Calculations on TiMoN (R3m, No. 160) with LDA yield a volume of 11.8 Å³/atom.